Calculated properties

compound & symmetry & system & functional & result \\
\hline
Pb2SnHfO6 & P4/mmm, #123 & on the lattice of Pb2SnTiO6 & PBEsol & mean distance to the nearest neighbour 2.159 Å; mean distance from the Hf site to its 6 nearest neighbours 2.005 Å \\
SrFePt & Imma, #74 & +2.4% uniaxial strain along [100], other dimensions held & PBEsol & mean distance to the nearest neighbour 2.831 Å; shortest distance from Sr to its first shell of neighbours 3.140 Å; longest distance from Sr to its first shell of neighbours 3.423 Å \\
Hg5S3SeTe & R3m, #160 & -4.5% biaxial strain in the (0001) plane, other dimensions held & PBEsol & mean distance to the nearest neighbour 2.514 Å; shortest distance from Hg to its first shell of neighbours 2.456 Å; longest distance from Hg to its first shell of neighbours 2.728 Å \\
EuZn2PAs & P3m1, #156 & +1.2% shear strain between [11-20] and [1-100] & PBE & mean distance to the nearest neighbour 2.597 Å; shortest distance from As to its first shell of neighbours 2.521 Å; longest distance from As to its first shell of neighbours 2.631 Å \\
Ga5AlN6 & Cm, #8 & +1.6% biaxial strain in the (001) plane, other dimensions held & PBEsol & mean distance to the nearest neighbour 1.946 Å; shortest distance from Al to its first shell of neighbours 1.918 Å; longest distance from Al to its first shell of neighbours 1.927 Å \\
PtTe & R-3m, #166 & +1.5% biaxial strain in the (0001) plane, other dimensions held & rev-vdW-DF2 & mean distance to the nearest neighbour 2.638 Å; shortest distance from Te to its first shell of neighbours 2.638 Å; longest distance from Te to its first shell of neighbours 2.638 Å \\
BiScSe2Te & - & sheet & PBEsol & mean distance to the nearest neighbour 2.783 Å; height between the outermost atoms 6.819 Å; lattice constant a 4.072 Å; mean distance from the Sc site to its 6 nearest neighbours 2.825 Å \\
NbW2S5Se & - & sheet, +3% uniaxial strain along a shortest lattice vector, other dimensions held & PBE & mean distance to the nearest neighbour 2.439 Å; height between the outermost atoms 3.261 Å; shortest distance from S to its first shell of neighbours 2.406 Å; longest distance from S to its first shell of neighbours 2.484 Å \\
NiW & R-3m, #166 & on the lattice of NiFe & PBEsol & mean distance to the nearest neighbour 2.473 Å; mean distance from the W site to its 12 nearest neighbours 2.480 Å \\
FeNiO2 & C2/m & -2.25% uniaxial strain along [010], other dimensions held & PBEsol & mean distance to the nearest neighbour 2.063 Å; shortest distance from Ni to its first shell of neighbours 2.065 Å; longest distance from Ni to its first shell of neighbours 2.091 Å \\
orthorhombic MgSiN2 & - & +1% biaxial strain in the (010) plane, other dimensions held & PBE & mean distance to the nearest neighbour 1.845 Å; shortest distance from N to its first shell of neighbours 1.753 Å; longest distance from N to its first shell of neighbours 1.781 Å \\
α-Ga2O3 & R-3c, #167 & +2.4% uniaxial strain along [11-20], other dimensions held & PBEsol & mean distance to the nearest neighbour 1.941 Å; shortest distance from O to its first shell of neighbours 1.938 Å; longest distance from O to its first shell of neighbours 2.114 Å \\
Cs2AuInCl6 & Pmn2_1, #31 & on the lattice of Cs2AuInBr6 & PBE & mean distance to the nearest neighbour 2.733 Å; mean distance from the Cl site to its first shell of neighbours 2.598 Å \\
MnP-type NiGe & - & +2% biaxial strain in the (010) plane, other dimensions held & PBE & mean distance to the nearest neighbour 2.377 Å; shortest distance from Ni to its first shell of neighbours 2.377 Å; longest distance from Ni to its first shell of neighbours 2.878 Å \\
Ga3Sc2Sb5 & Imm2, #44 & on the lattice of Ga3Al2Sb5 & PBEsol & mean distance to the nearest neighbour 2.671 Å; mean distance from the Sc site to its 4 nearest neighbours 2.839 Å \\
GeSiO4 & Cmmm & +1.5% shear strain between [001] and [010] & PBE & mean distance to the nearest neighbour 1.818 Å; shortest distance from O to its first shell of neighbours 1.799 Å; longest distance from O to its first shell of neighbours 1.955 Å \\
In5P2As3 & R3m, #160 & +1.5% biaxial strain in the (11-20) plane, other dimensions held & PBEsol & mean distance to the nearest neighbour 2.607 Å; shortest distance from P to its first shell of neighbours 2.579 Å; longest distance from P to its first shell of neighbours 2.612 Å \\
Na2NiO6 & R-3, #148 & on the lattice of Na2PdO6 & PBE & mean distance to the nearest neighbour 1.681 Å; mean distance from the Ni site to its 6 nearest neighbours 1.996 Å \\
Hf4ZrCN4 & R3m & +2% biaxial strain in the (0001) plane, other dimensions held & PBE & mean distance to the nearest neighbour 2.303 Å; shortest distance from N to its first shell of neighbours 2.278 Å; longest distance from N to its first shell of neighbours 2.356 Å \\
Y3Ir2Ga2Sb2 & C2/m, #12 & +1.5% uniaxial strain along [001], other dimensions held & PBEsol & mean distance to the nearest neighbour 2.694 Å; shortest distance from Ga to its first shell of neighbours 2.524 Å; longest distance from Ga to its first shell of neighbours 2.524 Å \\
Sc3InN4 & C2/m & -1.5% biaxial strain in the (001) plane, other dimensions held & PBEsol & mean distance to the nearest neighbour 2.208 Å; shortest distance from Sc to its first shell of neighbours 2.175 Å; longest distance from Sc to its first shell of neighbours 2.269 Å \\
TaNb3V2C3 & Cm, #8 & +6.75% shear strain between [001] and [010] & PBEsol & mean distance to the nearest neighbour 2.077 Å; shortest distance from Nb to its first shell of neighbours 2.126 Å; longest distance from Nb to its first shell of neighbours 2.222 Å \\
PbSiGe2 & Pmm2 & +1.6% uniaxial strain along [100], other dimensions held & PBEsol & mean distance to the nearest neighbour 2.532 Å; shortest distance from Si to its first shell of neighbours 2.484 Å; longest distance from Si to its first shell of neighbours 2.646 Å \\
Co5Pd2 & C2/m & +3% biaxial strain in the (100) plane, other dimensions held & PBEsol & mean distance to the nearest neighbour 2.491 Å; shortest distance from Co to its first shell of neighbours 2.423 Å; longest distance from Co to its first shell of neighbours 2.883 Å \\